DFT results

free-standing (101) slab of tetragonal (P42/nmc) Hf0.5Zr0.5O2 with 6 cation layers, indexed on a 3.6 × 3.6 × 5.2 Å cell, Hf and Zr in alternate planes, bare, doped with 1 Ge for Hf per 45 Å² cell, dopants in the second cation layer | LDA on r2SCAN+rVV10 geometries (remark: not checked against measurements) | Ge dissolution energy from rutile-phase GeO2, with monoclinic HfO2 as by-product 0.220 eV per Ge | ΔE_vac(doped) − ΔE_vac(undoped) with ΔE_vac taken as dopant-side face minus far face 0.08 eV